First-principles data

When Ga$_{5}$P$_{3}$Se$_{2}$S (space group Pmm2, orthorhombic) is calculated with HSE06 hybrid DFT, the formation energy is -0.61 eV per atom.

When Zr$_{4}$CuP (space group I422, tetragonal) is calculated with r2SCAN meta-GGA, the formation energy is -0.68 eV per atom.

We ran r2SCAN meta-GGA on CaAuSi (space group P63/mmc) and found that its formation energy is -0.71 eV per atom.

We ran r2SCAN+rVV10 on NbTe3 (space group P21/m) and found that its formation energy is -0.39 eV per atom.

We ran r2SCAN+rVV10 on Li$_{4}$CdSb$_{2}$ (space group R3m, rhombohedral) and found that its formation energy is -0.61 eV per atom.

When CaCu$_{2}$SnSe$_{4}$ (space group I222, orthorhombic) is calculated with r2SCAN meta-GGA, the formation energy is -0.71 eV per atom.

We ran r2SCAN meta-GGA on CaPt5 (space group P6/mmm) and found that its formation energy is -0.59 eV per atom.

We ran r2SCAN meta-GGA on CoBe$_{2}$Al (space group I4/mmm, tetragonal) and found that its formation energy is -0.16 eV per atom.

When Ti3W2Zn (space group P-3m1) is calculated with r2SCAN meta-GGA, the formation energy is 0.01 eV per atom.

We ran r2SCAN meta-GGA on Na$_{2}$Sn$_{2}$O$_{3}$ (space group Pmn2$_{1}$, orthorhombic) and found that its formation energy is -1.54 eV per atom.

We ran r2SCAN meta-GGA on RbAgPb$_{3}$ (space group I4mm, tetragonal) and found that its formation energy is -0.16 eV per atom.

When LaAg$_{5}$ (space group F$\bar{4}$3m, cubic) is calculated with r2SCAN meta-GGA, the formation energy is -0.19 eV per atom.